When Ir_6 cluster on the clean m-ZrO₂(1̄11) surface (putative global minimum, unreacted with the surface) is calculated with HSE06+D3(BJ)//r2SCAN+rVV10 (remark: the same calculation in r2SCAN+rVV10 missed its lab check; rests on an intact structure that is metastable against reacting with the surface; the program warned about an electronic state), the binding energy per atom relative to isolated adatoms (positive = bound) is 1.91 eV and the energy required to break up into separate 4- and 2-atom clusters on the surface is 2.44 eV.